DFT results

When the (100) surface of SrAuCuSi2 in I-4m2 (8.5 Å film) is calculated with r2SCAN, the work function is 3.86 eV.
We ran PBEsol on a (001) thin film of Hf2CoNi6 (about 12 Å thick (on the ordered crystal's own axes), with Pd for the outermost Ni) and found that its work function is 4.99 eV.
When the (110) facet of Rh8Cu in I4/mmm, tetragonal (16.9 Å film) is calculated with PBEsol, the work function is 5.26 eV.
We ran r2SCAN+D3(BJ)-ATM on the (010) surface of V5Si in Cmmm (6.1 Å film) and found that its work function is 5.16 eV.
When the (110) facet of TiW3 in Fm-3m, cubic (4.4 Å film) is calculated with HSE06, the work function is 4.73 eV.
When the (001) surface of HfTi5In6 in Immm (12.6 Å film) is calculated with r2SCAN, the work function is 4.16 eV.
We ran r2SCAN on a (10-10) film of Y6MnSn2 (about 14 Å thick (on the ordered crystal's own axes), with Ge for the outermost Sn) and found that its work function is 2.81 eV.
We ran r2SCAN on the (110) facet of Fe4CoPd2Ni in P4mm, tetragonal (7.5 Å film) and found that its work function is 4.63 eV.
We ran HSE03 on the (010) surface of ScInGa2N4 in C2/m (4.7 Å film) and found that its work function is 4.57 eV.
We ran mBEEF on an Al-on-Pt substitution (site 1 of 2) in a sheet of TiSnPt2Se8 (1 in 6) and found that its work function is 6.10 eV.
We ran PBEsol on a (10-10) thin film of RhPdAs (about 11 Å thick (on the ordered crystal's own axes), with Pt for the outermost Pd) and found that its work function is 5.09 eV.
We ran HSE06 on the (110) surface of Sc5CoNi4 in P4/mmm (6.6 Å film) (remark: doubtful) and found that its work function is 3.75 eV.
When the (010) facet of Ni3Sb2As2 in P21/c, monoclinic (15.9 Å film) is calculated with BLYP, the work function is 4.22 eV.
We ran r2SCAN on the (101) facet of CuAl5 in P4/mmm, tetragonal (8.2 Å film) and found that its work function is 3.91 eV.
We ran r2SCAN on the (010) surface of Y2Rh2Zn in C2/c (8.0 Å film) and found that its work function is 3.36 eV.
We ran MS-B86bl on the (110) facet of Ca3Al2Ge4 in C2/m, monoclinic (15.4 Å film) and found that its work function is 3.21 eV.
When the (100) surface of Zr2ZnAl in I4/mmm (8.6 Å film) is calculated with r2SCAN+SOC, the work function is 3.79 eV.
We ran LDA on the (10-10) facet of IrPd2Te6 in P-31m, trigonal (18.5 Å film) and found that its work function is 5.02 eV.
We ran r2SCAN+rVV10 on the (11-20) facet of IrRhNi2Al4 in R-3m, rhombohedral (4.2 Å film) and found that its work function is 4.91 eV.
When a (001) film of HfIn2 (about 13 Å thick, with Zn for the outermost In) is calculated with N12, the work function is 3.69 eV.
When a 2D form of CoTe (cobalt monotelluride) in P4/nmm, tetragonal (2 layers) is calculated with LDA, the work function is 4.33 eV.
When the (10-10) facet of ScCo2 in P63/mmc, hexagonal (12.4 Å film) is calculated with PBEsol, the work function is 3.42 eV.
When a neutral S vacancy (site 8 of 8) in a sheet of HfZr2TiS8 (36-atom cell) is calculated with PBEsol (remark: doubtful), the work function is 5.26 eV.
We ran PBEsol on the (110) facet of Hf3Fe2Cu in P4/mmm, tetragonal (6.6 Å film) and found that its work function is 4.24 eV.
We ran PBEsol on the (110) facet of CrIr2Zn in P4/mmm, tetragonal (7.7 Å film) and found that its work function is 5.07 eV.
We ran PBEsol on the (001) facet of SrPt2Zn4 in P42/mnm, tetragonal (10.3 Å film) (remark: doubtful) and found that its work function is 3.89 eV.
When the (11-20) surface of SrMg2Rh in R3m (4.6 Å film) is calculated with HSE06 (remark: doubtful), the work function is 3.10 eV.
When the (101) surface of Sc3PdGa2 in P4/mmm (9.4 Å film) is calculated with HISS, the work function is 3.64 eV.
When a (110) thin film of YAg2In (about 10 Å thick, with Cu for the outermost Ag) is calculated with HSE06, the work function is 3.50 eV.
We ran LDA on the (110) surface of Nb4Ru5Zn in P4/mmm (8.9 Å film) and found that its work function is 4.38 eV.
We ran r2SCAN on the (100) surface of Pt2Au in I4/mmm (4.2 Å film) and found that its work function is 5.12 eV.
When the (100) facet of La3Ni2N3P2 in I4/mmm, tetragonal (5.7 Å film) is calculated with r2SCAN, the work function is 2.54 eV.